Calculated properties

Crystal  System  Theory  Remark  Result
β-Si$_3$N$_4$(0001) with 6.0 OH/nm² and 6.0 NH/nm²  reaction RuCpEt(CO)2 → Ru(C5H5)Et(CO)* + CO (RuCpEt(CO)2 = dicarbonyl(cyclopentadienyl)(ethyl)ruthenium), slab cell with a surface area of 1.50 nm²  r²SCAN+rVV10  this method missed its lab check on barriers; the slab has a lower form  ΔE‡ (from the adsorbed state) 2.18 eV; energy of the transition state with respect to the separated reactants 1.43 eV
hydroxylated (010) surface of β-Ga$_2$O$_3$ with terminal and bridging OH densities of 5.8 and 5.8 nm⁻², respectively  reaction O-H* + ZrCl4 → O-ZrCl3* + HCl (first ligand exchange), lateral cell area of 1.37 nm²  ωB97M-V//r²SCAN+rVV10  r2SCAN+rVV10 missed its lab check on barriers; other bonds change too  transition-state energy relative to the adsorbed state 0.96 eV; E$_{TS}$ − E(separated reactants) -1.61 eV; E$_a$,rev (from adsorbed products) 0.40 eV; energetic span of the reaction path, desorption included (largest rise from any state to a later one) 0.96 eV